Computed values

compound & symmetry & system & theory & remark & isotropic ²⁷Al hyperfine coupling a [MHz] & axial ²⁷Al hyperfine coupling b (A∥ = a + 2b) [MHz] \\
\hline
theta-Al2O3 & C2/m & F on O's site next to a vacancy of O, charge 0, spin 1/2, on the O site with 3 Al at a mean 1.83 Å and the O site with 3 Al at a mean 1.79 Å, about C1 symmetry, nucleus: Al with 3 O at 1.78 to 1.84 Å and 1 Al at 2.46 Å, 2.46 Å from the atom with the most spin & PBEsol on HSE06 geometries & the isotropic part lacks core polarization & 278 & 17.3 \\
wurtzite aluminium nitride & - & Ti–Zn complex ($\mathrm{Ti_{Al}}$–$\mathrm{Zn_{Al}}$), charge +1, spin 1/2, about Cs symmetry, nucleus: Al with 4 N at 1.87 to 1.90 Å, 1.9 Å from the atom with the most spin, mean of 2 alike & HSE & the isotropic part lacks core polarization & -23.7 & 0.93 \\